{"compound": "tetragonal (P42/nmc) HfO2 with Ca on 3.12% of the cation sites and compensating vacancies on 1.56% of the O sites", "system": "clamped to the polar phase's (001) plane at -3% biaxial strain, in its own lowest orientation, one quasi-random Hf31CaO63 cell", "method": "HSE06 on r2SCAN+rVV10 geometries", "remark": "not checked against measurements", "theoretical band gap E_g (counting any defect levels) [eV]": 5.69}
{"compound": "one Co atom on a perfect GaS monolayer without a substrate", "system": "activated state for permeation through the membrane", "method": "r2SCAN+rVV10", "normal distance to the central plane of the 2D layer [angstrom]": 1.12, "Bader partial charge of cobalt [e]": 0.20, "μ_Co (Hirshfeld) [μB]": 1.05, "total magnetic moment [μB]": 1, "shortest Co–Ga distance d_min [angstrom]": 2.23, "shortest Co–S distance d_min [angstrom]": 2.39}
{"compound": "cubic perovskite TiSrO3", "system": "Cu_{Ti} center", "method": "r2SCAN with HSE06 band edges", "remark": "such peaks were too low in GaN; this method missed its lab check on levels", "E_em (radiative h⁺ capture, initial charge -2) [eV]": 1.11}
{"compound": "SiO2", "system": "recoil event initiated on the oxygen sublattice, 180-atom α-quartz-type supercell at 0 K, 14.3 eV transferred to a primary knock-on atom with 2 bonded Si neighbors, impulse tilted approx. 3° from [0001] and 68° from the direction toward one of them, O atom at forward distance 3.0 Å and perpendicular distance 1.2 Å, individual trajectory", "method": "r2SCAN molecular dynamics", "displacement of the primary knock-on atom from its lattice site at 27.98 fs [angstrom]": 2.27, "displacement of the primary knock-on atom from its lattice site at 41.48 fs [angstrom]": 2.56, "displacement of the primary knock-on atom from its lattice site at 63.83 fs [angstrom]": 3.13, "displacement of the primary knock-on atom from its lattice site at 93.43 fs [angstrom]": 3.28, "displacement of the primary knock-on atom from its lattice site at 138.43 fs [angstrom]": 3.29, "displacement of the primary knock-on atom from its lattice site at 209.68 fs [angstrom]": 3.14}
{"compound": "Cl-loss channel forming RuHCl⁻ in DEA to gaseous RuHCl2", "method": "PBE0-D3(BJ)//ωB97X-D3(BJ)", "remark": "not checked against measurements", "thermodynamic threshold energy at 0 K [eV]": 1.78}
{"compound": "near-interfacial V_O defect containing 2 added H atoms, a-HfO2 on a-InGaZn4O7", "system": "z = 0.9 Å into amorphous InGaZn4O7, with z = 0 at interface 2", "method": "HSE", "remark": "one site in one model; one charge is only metastable; includes a wider rearrangement of the stack; this method missed its lab check", "thermodynamic transition level ε(+2/0) relative to the valence band maximum of amorphous InGaZn4O7 [eV]": 3.49}
{"compound": "4H-SiC", "system": "Si_{C}-Cl_{C} pair, 4H polytype, charge +1, Cs symmetry, local vibrational mode: the 2nd highest of 3, in a phonon gap", "method": "PBEsol at r2SCAN's lattice", "remark": "its lab check passed, but had no case like this; the structure may be metastable in r2SCAN", "harm. freq. [cm^-1]": 663}
{"compound": "monoclinic (P21/c) Hf0.5Zr0.5O2 with C on 3.12% of the cation sites", "system": "stress-free, one quasi-random Zr16Hf15CO64 cell", "method": "r2SCAN+rVV10", "Bader charge of C (average) [e]": 2.39, "Bader charge of Hf (average) [e]": 2.72, "Bader charge of Zr (average) [e]": 2.68, "Bader charge of O (average) [e]": -1.35}
{"compound": "CuAl2", "space_group": "I4/mcm", "system": "Al vacancy", "method": "RPBE", "remark": "the same calculation in r2SCAN missed its lab check on diffusion in compounds", "effective E_f of the defect in stoichiometric material at 300 °C [eV]": 1.14}
{"compound": "clean wz-ZnO(10-10) surface", "system": "surface Zn atom (bonded to 3 O, and to N of the adsorbate; 0.1 Å above the adsorbate-free surface's top heavy atom) beside the adsorbed product of the step SiMe3(NMe2) → SiMe3* + NMe2*, areal coverage of 0.75 per square nanometer", "method": "r2SCAN on r2SCAN+rVV10 geometries", "remark": "the product may have lower forms", "ground-state Bader charge of Zn [e]": 1.24, "Bader charge on core-ionised Zn, counting the hole's positive charge [e]": 1.79}
{"compound": "Σ3 (111)[1-10] symmetric tilt grain boundary in bcc W", "system": "extension normal to the interface at 0 K, in-plane cell vectors frozen, 30-site bicrystal, minimum width 4.5 Å, interfaces 14 Å apart, 450 eV kinetic energy cutoff, strain relative to the solute-free bicrystal length, tensile stress positive", "method": "RPBE", "tensile stress at 18% strain [GPa]": 38.9, "tensile stress at 21% strain [GPa]": 41.2, "tensile stress at 22.5% strain [GPa]": 41.9}
{"compound": "wurtzite AlN alloyed with Fe at 16.7% of the cation sites", "system": "relaxed lattice parameters and positions (zero stress), one Al40Fe8N48 SQS, no configurational averaging", "method": "HSE", "remark": "an electronic state is unsure", "open-circuit longitudinal sound velocity along the c axis [km/s]": 10.24}
{"compound": "coherently strained Fe on Pt(100)", "method": "r2SCAN+rVV10", "lattice misfit of the film to the substrate, relative to the film's own bcc (100) (positive = film under tensile strain) [%]": -2.8}
{"compound": "the reaction MoO2(NH2)* → MoO(NH)(OH)* on Mo/N-terminated β-Mo2N(001)", "method": "optB88-vdW//rev-vdW-DF2", "remark": "this method puts whole depositions too far uphill", "reaction energy with each species adsorbed separately [eV]": 0.71}
{"compound": "polar orthorhombic Hf0.5Zr0.5O2 (space group 29) with cation-site Gd at 6.25% and compensating O vacancies on 1.56% of the O sublattice", "system": "(001) film, ε_xx = ε_yy = -3%, single SQS cell (Hf15Zr15Gd2O63)", "method": "r²SCAN", "remark": "not checked against measurements", "tr(ε^S)/3 (static, relative)": 22.0, "film k value (static, out-of-plane, fixed strain)": 25.3, "mean optical dielectric constant": 4.84, "long-axis (a) static dielectric constant, strain-clamped": 18.7, "static dielectric constant along b at fixed strain": 22.0, "clamped static relative permittivity along the polar axis c": 25.3}
{"compound": "gas-phase reaction MoCl5(NMe2) → MoCl5 + NMe2", "method": "PBE0-D3(BJ)", "Mo-N bond distance to the departing ligand in the reactant complex [angstrom]": 1.948, "total Wiberg-Mayer bond order to the dissociating ligand": 1.10, "relaxed force constant of the bond that breaks [N/m]": 282, "sum of Bader atomic charges over the leaving ligand in the reactant [e]": -0.03, "bond snapping energy (electronic, unrelaxed fragments) [kJ mol⁻¹]": 247}
{"compound": "polar Pca2₁ phase of ZrO2 with 12.5 cat.% Nb and N on 6.25% of anion sites", "system": "relaxed lattice parameters and positions (zero stress), one Zr28Nb4O60N4 SQS, no configurational averaging", "method": "LDA", "tr(ε^S)/3 (static, relative)": 26.7, "long-axis (a) static dielectric constant, strain-clamped": 23.1, "static dielectric constant along b at fixed strain": 28.8, "clamped static relative permittivity along the polar axis c": 28.3}
{"compound": "InAs", "system": "Fe_{In} center, neutral defect with 5 unpaired electrons", "method": "HSE", "Fe–As interatomic distance (4 closest As neighbours) [angstrom]": 2.49, "Fe–As bond-stretching stiffness for each of the 4 As atoms closest to Fe [eV/Å²]": 4.3}
{"compound": "m-HfO2(-111) chlorinated to 9.2 Cl per nm²", "system": "reaction Hf(TMEDA)* + 4 Cl* → Hf vacancy + HfCl4(TMEDA)(g) (TMEDA = tetramethylethylenediamine) at a top Hf atom (originally bonded to 4 O and 3 Cl), surface unit cell of 1.31 nm²", "method": "ωB97M-V//r2SCAN+rVV10", "remark": "not checked against measurements; includes the strain of a crowded layer; may include a rearrangement of the surface", "energy change on desorption of the etch product [eV]": 1.66}
{"compound": "a-InGaO (In:Ga = 1:1)", "system": "nearest metal to an H on metal at an O vacancy holding one H (charge -1; with two electrons trapped on metals)", "method": "LAK ΔSCF on r2SCAN geometries", "remark": "not checked against measurements; a learned potential made the glass; without the cell's charged background, about 0.2 eV higher per unit of positive charge; some sites may ionize in a larger cell; most sites are probably less stable than at charge +1", "average Ga 2p binding energy shift for 7 sites occupied by Ga, with respect to the Ga average in the defect-free film [eV]": -0.10, "minimum Ga 2p core-level binding-energy shift over 7 Ga sites (relative to the Ga mean in the defect-free film) [eV]": -0.39, "Ga 2p core-level binding energy shift relative to the Ga average in the defect-free film (maximum over 7 sites where the atom is Ga) [eV]": 0.14}
{"compound": "gaseous phenol", "method": "r2SCAN-D4//ωB97X-D3(BJ)", "adiabatic IE [eV]": 8.22}
{"compound": "the gas-phase dissociative electron attachment e⁻ + MnO(OH)2 → Mn(OH)2 + O⁻", "method": "CCSD(T)//ωB97X-D3(BJ)", "remark": "not checked against measurements; some of this molecule's thresholds have a large triples correction; spin-contaminated", "thermodynamic threshold energy at 0 K [eV]": 1.68}
{"compound": "aqueous HO2⁻ etch step that breaks the Ta-O bond of the Ta2O5 model cluster TaO(OH)2-OTaO(OH)2 but not the etchant's O-O bond", "system": "3 additional explicit waters, etchant concentration 1 mol/L, via initial coordination of the entering group to the metal", "method": "ωB97M-V/SMD//B3LYP-D4", "remark": "this method missed its lab check; in ωB97M-V/SMD it lies below a neighboring minimum, so is no barrier from that side; includes the metal's uptake of water; the metal may hold too few waters; forms with a further bridge, which can be much lower, were left out", "ΔG_TS1 relative to the sum of the isolated reactants (Ta–O bond making, T = 25 °C) [kJ mol⁻¹]": -92.3, "relative Gibbs energy of TS2 (hydrogen transfer, 25 °C, separated reactants as zero) [kJ mol⁻¹]": -114.7}
{"compound": "the aqueous cleavage of the Si-H bond of Si(GeH3)F2-H (a cluster model of SiGe) by F⁻", "system": "3 further explicit waters, etchant at 1 mol/L, associative path", "method": "ωB97M-V/SMD//B3LYP-D4", "remark": "this method missed its lab check", "ΔG of the reactant complex vs. separated reactants (25 °C) [kJ mol⁻¹]": 41.5, "relative Gibbs energy of intermediate 1 (adduct, 25 °C, separated reactants = 0) [kJ mol⁻¹]": -12.8, "Gibbs energy of the second transition state relative to the separated reactants (Si-O forms and Si-F breaks, 25 °C) [kJ/mol]": 49.5, "Gibbs free energy of the second intermediate (adduct) relative to the separated reactants at 25 °C [kJ mol⁻¹]": 25.1, "Gibbs energy ΔG of transition state 3 (silicon–fluorine bond formation) at 25 °C with respect to the reactants at infinite separation [kJ mol⁻¹]": 58.1, "relative free energy ΔG of the adduct INT3 at 25 °C with the separated reactants as reference [kJ mol⁻¹]": 10.5}
{"compound": "MgO", "system": "V_{Mg} center, spin-1/2 center with net charge -1 and nearly C4v symmetry", "method": "HSE", "remark": "HSE06, which gave the structure, may spread the hole too far", "combined contribution of all magnesium atoms to the net spin magnetisation [electrons]": -0.02, "combined contribution of all oxygen atoms to the net spin magnetisation [electrons]": 1.02}
{"compound": "AlCl_ads on molybdenum (110)", "method": "rev-vdW-DF2", "remark": "this method missed its lab check; some starts fell apart, so it may be short-lived", "adsorption energy, with more negative values meaning stronger binding [eV]": -2.71, "reaction energy of formation from solid aluminum, gaseous HCl and gaseous H2 [eV]": -2.32}
{"compound": "gaseous SeO(OH)2", "system": "name: dihydroxooxoselenium", "method": "PBE0-D3(BJ)//ωB97X-D3(BJ)", "remark": "not checked against measurements", "vertical ionization energy [eV]": 10.77, "adiabatic IE [eV]": 10.40, "EA (adiabatic, anion made up of loosely associated fragments) [eV]": 1.84, "vertical detachment energy of the anion (weakly bound fragments) [eV]": 2.85}
{"compound": "In-Ga-Zn oxide (amorphous, 1:1:2 metal atomic ratio)", "system": "O atom (bonded to 2 In and 1 Ga; 2.96 Å from the defect) at an O vacancy (charge 0; the missing O was bonded to 1 In, 1 Ga and 2 Zn; nearest metals Zn at 1.6 Å, Zn at 1.7 Å, In at 2.1 Å, Ga at 2.9 Å and Ga at 3.7 Å)", "method": "r²SCAN", "remark": "not checked against measurements; a learned potential made the glass; includes a lasting rearrangement of the glass; with the core hole its sign may differ", "O 1s XPS binding energy shift (initial-state approximation) referenced to the mean of all O sites in the defect-free film [eV]": -0.91, "change in the atom's initial-state O 1s binding energy on introducing the defect [eV]": 0.16}
{"compound": "gas-phase ion-pair formation e⁻ + TaCl5(py) → TaCl4(py)⁺ + Cl⁻ + e⁻", "system": "py: pyridine", "method": "r2SCAN-D4//ωB97X-D3(BJ)", "remark": "not checked against measurements", "thermodynamic threshold energy at 0 K [eV]": 6.58}
{"compound": "Si2N2O", "system": "recoil event initiated on the oxygen sublattice, sinoite-type, a > b > c, coordinated by 2 Si, 200-atom cell, T = 0 K, initial velocity along [0.31 -1 -0.4], 80° from a bond vector toward a neighbor, aimed to miss the N atom 4.1 Å ahead by 0.8 Å, one run at a recoil energy of 13.1 eV", "method": "r2SCAN molecular dynamics", "kinetic energy of the primary knock-on atom at 27.98 fs [eV]": 1.01, "kinetic energy of the primary knock-on atom at 42.63 fs [eV]": 0.66, "kinetic energy of the primary knock-on atom at 63.68 fs [eV]": 0.26, "kinetic energy of the primary knock-on atom at 95.26 fs [eV]": 0.50, "kinetic energy of the primary knock-on atom at 140.87 fs [eV]": 0.08, "kinetic energy of the primary knock-on atom at 211.05 fs [eV]": 0.02}
{"compound": "the gas-phase silylation TaBr5 + SiHCl3 → Ta(SiCl3)Br4 + HBr", "method": "PBE0-D3(BJ)//ωB97X-D3(BJ)", "remark": "not checked against measurements", "singlet TS enthalpy relative to isolated reactants (T = 298 K) [kJ mol⁻¹]": 118.5}
{"compound": "gas-phase reaction ZnMe(O2CH) → ZnHMe + CO2", "method": "transition-state theory on CCSD(T)//PBE0-D3(BJ)", "remark": "not checked against measurements", "log10 k_uni (s⁻¹) in the high-pressure limit at 200 °C": -3.4, "log10 k_uni (s⁻¹) in the high-pressure limit at 300 °C": -0.4, "log10 k_uni (s⁻¹) in the high-pressure limit at 400 °C": 1.7}